formula, case, theory, remark, oxygen-17 quadrupolar coupling C_Q [MHz]
amorphous InGaZnO4, "O atom (bonded to 1 In, 1 Ga and 1 Zn; to 1 In, 1 Ga and 2 Zn without the defect; 3.89 Å from the defect) at an O vacancy holding one H (charge -1; as H on metal; the missing O was bonded to 1 In, 1 Ga and 2 Zn; nearest metals Zn at 1.9 Å, Zn at 2.1 Å, In at 2.7 Å, Ga at 2.7 Å and Zn at 3.1 Å)", LAK on r2SCAN geometries, "such values missed their lab check; a learned potential made the glass; metals trap two of the electrons, and in HSE06 such forms are almost never as stable as charge +1", 3.52